Calculated properties

PBEsol+DMFT gives B2 RuV a maximum long-time d-shell magnetic moment in the paramagnetic phase of 0.447 Bohr magnetons, a largest instantaneous d-shell magnetic moment of 1.890 Bohr magnetons and a quasiparticle mass enhancement factor m*/m_b of 1.379.
TASK predicts that ordered SrSe₀.₅Te₀.₅ in P4/mmm, #123 has a calculated bandgap energy of 3.37 eV.
PBEsol gives Co₂Si in Fm-3m, #225 a magnetization M of 0.17 Bohr magnetons per atom.
WC gives BaPPd in P6₃/mmc, #194 a wavenumber of the lowest-lying optical phonon at the Brillouin zone centre (negative if imaginary) of 68.33 1/cm.
vdW-DF3-opt2 gives AuAs in I4/mmm (on the lattice of AuSb) a calculated bandgap energy of 0.00 eV.
PBEsol predicts that BIn₃N₅Sc in R3m, #160 has a wavenumber of the lowest-lying optical phonon at the Brillouin zone centre (negative if imaginary) of -305.1 1/cm.
HSE06 gives Lu₃Ni₂Rh in P4/mmm, #123 a volume per atom of 18.3 A^3/atom.
PBEsol gives FeNbV in Imma, #74 ((010) in-plane biaxial strain of +1.2%) a wavenumber of the lowest-lying optical phonon at the Brillouin zone centre (negative if imaginary) of 103.0 1/cm.